Simulation summary

Formula  Symmetry  Case  Method  Computed direct band gap [eV]
trigonal molybdenum sulfide selenide  P-3m1  uniaxially strained by -1.5% along [11-20], zero transverse strain  HSE06@PBE  1.285
PbSrGe2O6  P4/mmm  -  r2SCAN  1.746